First-principles data

AlInBeTe3Se (P1) by DFT-HSE06 (remark: doubtful: it includes the strain energy of another functional's geometry) -> BeInAlSe4–BeInAlTe4 mixing energy (I-4 endmembers as reference) 10.34 meV atom⁻¹